First-principles data

tetragonal perovskite SrZrO₃ / HSE06@PBE / calculated band gap 5.50 eV
rhombohedral NaNCO [R3m], +1.6% uniaxial strain along [0001] / PBE0 / calculated band gap 6.59 eV
monoclinic B₁₂GeC₂ [Cm], -2.4% uniaxial strain along [001] / rev-vdW-DF2 / calculated band gap 2.53 eV
Ba3AsPO8 [R3m], +4.5% uniaxial strain along [0001] / PBEsol+D3 / calculated band gap 4.19 eV